Formula  Symmetry  Theory  Result
tetragonal HfAlC2  P4/mmm, #123  PBEsol  DOS within ~0.2 eV of E_F 0.590 states/eV per atom; avg. Fermi velocity v_F 4.406 10⁵ m/s
cubic Mg4HfSiO8  F-43m, #216  PBEsol  average volume per atom 10.5 Å^3/atom